Simulation summary

bare W(100), one impact of a neutral 25 eV He atom, incident along the normal, on a line that passes 0.53 Å from W at the top and 1.73 Å from W 1.5 Å below the top, slab at 0 K, depths below the host's highest atom, negative above it | r2SCAN molecular dynamics (remark: one trajectory, not a mean) | nearest-neighbor distance dNN of the projectile at 13.1 fs: 2.11 angstrom | nearest-neighbor distance dNN of the projectile at 17.1 fs: 2.16 angstrom | nearest-neighbor distance dNN of the projectile at 20.9 fs: 2.15 angstrom | nearest-neighbor distance dNN of the projectile at 24.8 fs: 2.83 angstrom | nearest-neighbor distance dNN of the projectile at 28.6 fs: 3.77 angstrom
Si(100)-(2×1), with one F on each dimer atom, one impact of a neutral 25 eV Ar atom, incident along the normal, aimed at a point 0.1 Å from the middle of the widest gap between the top atoms, on a line that passes 1.89 Å from Si 1.2 Å below the top and 0.15 Å from Si 2.5 Å below the top, slab at 0 K, depths below the host's highest atom, negative above it | r2SCAN molecular dynamics (remark: one trajectory, not a mean) | nearest-neighbor distance dNN of the projectile at 1.2 fs: 3.28 angstrom | nearest-neighbor distance dNN of the projectile at 7.1 fs: 2.96 angstrom | nearest-neighbor distance dNN of the projectile at 13 fs: 2.76 angstrom | nearest-neighbor distance dNN of the projectile at 18.9 fs: 2.71 angstrom | nearest-neighbor distance dNN of the projectile at 24.9 fs: 2.75 angstrom | nearest-neighbor distance dNN of the projectile at 31 fs: 2.35 angstrom
pristine platinum (111) surface, one impact of a neutral 6.8 eV Xe atom, 45° off normal, 0 K slab, initial line of flight 1.63 and 1.95 Å from two Pt atoms of the top layer, depth z positive into the slab from the outermost host atom | r2SCAN molecular dynamics (remark: one trajectory, not a mean) | nearest-neighbor distance dNN of the projectile at 1.3 fs: 4.44 angstrom | nearest-neighbor distance dNN of the projectile at 24 fs: 3.91 angstrom | nearest-neighbor distance dNN of the projectile at 44.4 fs: 3.49 angstrom | nearest-neighbor distance dNN of the projectile at 64.8 fs: 3.15 angstrom | nearest-neighbor distance dNN of the projectile at 85.5 fs: 2.92 angstrom | nearest-neighbor distance dNN of the projectile at 107.2 fs: 2.56 angstrom
graphite(0001), one impact of a neutral 42 eV Ar atom, incident along the normal, aimed at a point 0.1 Å from the highest C atom, on a line that passes 0.10 Å from C at the top and 1.36 Å from C at the top, slab at 0 K, depths below the host's highest atom, negative above it | r2SCAN molecular dynamics (remark: one trajectory, not a mean) | nearest-neighbor distance dNN of the projectile at 0.9 fs: 3.42 angstrom | nearest-neighbor distance dNN of the projectile at 5.5 fs: 2.77 angstrom | nearest-neighbor distance dNN of the projectile at 10.1 fs: 2.14 angstrom | nearest-neighbor distance dNN of the projectile at 15 fs: 1.57 angstrom | nearest-neighbor distance dNN of the projectile at 19.8 fs: 1.31 angstrom | nearest-neighbor distance dNN of the projectile at 22.3 fs: 1.40 angstrom